First-principles data

compound	space group	case	theory	remark	result
Au3In5Sn3Sb	Amm2, No. 38	under biaxial strain of -0.75% in the (001) plane	PBEsol	-	density of states within about 0.4 eV of the Fermi level 0.426 states/eV per atom; energy relative to the unstrained cell 0.704 meV/atom; mean in-plane stress, positive in tension -0.475 GPa
RuCo2NiSi8	C2/m, No. 12	under biaxial strain of -1% in the (010) plane	PBEsol	doubtful: the average over energy may be far from the value at the Fermi level itself, and can even change the other way	density of states within about 0.4 eV of the Fermi level 0.366 states/eV per atom
CrWN2	P-3m1, No. 164	-	WC	doubtful	density of states within about 0.4 eV of the Fermi level 0.569 states/eV per atom
TaRuO4	P21/c, No. 14	-	LDA	doubtful	density of states within about 0.4 eV of the Fermi level 0.562 states/eV per atom